Simulation summary

Al$_3$Mn$_4$, thin film exposing the (001) face, thickness ≈ 10 Å, indexed as {100} in the underlying cubic cell, In substituted for the outermost Al; PBEsol+DMFT; maximum long-time d-shell magnetic moment in the paramagnetic phase: 0.987 μ_B; largest instantaneous d-electron local moment: 2.260 μ_B; m*/m$_{band}$: 1.897
AsMnPdPt$_4$ in P4/mmm, no. 123, neutral Pt antisite on the Pd site (PtPd), 28-atom host supercell, chemical potentials taken from the elemental phases; r²SCAN; ΔE$_f$: 0.01 eV
GaAl3As3Sb in P3m1, (11-20) surface, 8.2 Å film; r²SCAN; CBM depth below vacuum: 3.79 eV
BaClN$_3$ in P2$_1$/m, no. 11, C on the N site (CN) (3-fold site), 1/18 substitution; HSE; unit-cell edge length a: 4.551 angstrom; b: 5.622 angstrom; unit-cell parameter c: 7.937 angstrom; average distance from the impurity site to its closest neighbour: 1.202 angstrom; volume change per atom: 0.839 %